Calculated properties

Crystal, Symmetry, Functional, Remark, net spin moment [μB per atom]
La4SbO4I, "C2/m, no. 12", r2SCAN+D4, -, 0.00
Sr2RuIO6, "R-3, no. 148", DFT (r2SCAN), the magnetic order is undecided, 0.10
MgPdW2O8, "P42/mmc, no. 131", DFT (r2SCAN), -, 0.00
TaAs, P-6m2, r2SCAN+rVV10, -, 0.00
FeRuO4, "P21/c, no. 14", DFT (r2SCAN), -, 0.00
Hf2Te5, C2/m, r2SCAN+rVV10, -, 0.00
ScAl2N3, "P63/mmc, no. 194", DFT (r2SCAN), -, 0.00
Gd3TiO6, "R-3, no. 148", r2SCAN+U, -, 0.00
Ni2FeSbO6, R3, r2SCAN+U, -, 0.10
PtTiF4, P-1, r2SCAN+U, the magnetic order is undecided, 0.01
AuAl5Si4, "P3, no. 143", DFT (r2SCAN), -, 0.00
Mn3Al5, I-42d, DFT (r2SCAN), -, 0.00
SrScZrN3, "Pmmn, no. 59", DFT (r2SCAN), -, 0.00
GeIrF8, "P-31m, no. 162", r2SCAN+rVV10, -, 0.00
TiCoGe, "Pnma, no. 62", DFT (r2SCAN), -, 0.28
indium(III) antimonide, "P-3m1, no. 164", r2SCAN+rVV10, -, 0.00